Calculated properties

3C-SiC in F-43m, P on Si's site next to a vacancy of Si, 3C polytype, charge -1, spin 1, about Cs symmetry by DD-PBE0 on HSE06 geometries (remark: such values missed their lab check; not corrected for spin contamination; values under 150 MHz may be the supercell's) -> D_SS 1852 MHz, unsigned ZFS E value (electron spin dipolar term only) 53 MHz
C in Fd-3m, Ga on C's site, charge +1, spin 1, about C3v symmetry by hybrid DFT (HSE06) (remark: such values missed their lab check; probably depends on the cell's size; not corrected for spin contamination) -> D_SS 1323 MHz, unsigned ZFS E value (electron spin dipolar term only) 0.00 MHz